Calculated properties

When Hf3 Rh1 S6 in #148 is calculated with DFT-r2SCAN, the electron occupation of the 4d subshell per rhodium atom is 8.1, the band center ε_4d − E$_{F}$ of occupied Rh states is -2.71 eV, the electron occupation of the 5d subshell per hafnium atom is 2.8, the electron occupation of the 3p subshell per sulfur atom is 4.5 and the band center ε_3p − E$_{F}$ of occupied S states is -4.47 eV.
When LaAu2Zn5 in Immm is calculated with DFT-r2SCAN, the spectral width of the hyperbolic regime is 0.00 eV and the mean interband ε″ (800–2500 nm) is 41.